Calculated properties

Sc₆Si₁₀O₂₉ (C2) | r²SCAN, of the electrons alone, at long wavelengths | optical birefringence: 0.070 | optical index n: 1.768
MnTiSiO5 (C2/c) | HSE06, on the structure from r²SCAN+U, of the electrons alone, at long wavelengths | optical birefringence: 0.133 | optical index n: 2.023
NpWO₆ (P4) | HSE06, on the structure from r²SCAN+U, of the electrons alone, at long wavelengths | optical birefringence: 0.141 | optical index n: 2.319
NaAu₃Ga₄S₈ (P2) | r²SCANh, of the electrons alone, at long wavelengths | optical birefringence: 0.251 | optical index n: 2.398